Simulation summary

[DFT-PBEsol] Cd3SeS2 (space group Cmc21): highest zone-centre vibration of the computed cell = 286.9 cm⁻¹, energy of mixing from CdS and CdSe in the P63mc structure = 1.933 meV/atom
[r2SCAN+rVV10] Br2 Co1 F2 Ni1 (space group Pm, #6): highest zone-centre vibration of the computed cell = 388.4 cm⁻¹, largest spin moment on one atom = 2.607 μB, energy of mixing from CoFBr and NiFBr in the P21/m structure = 4.163 meV/atom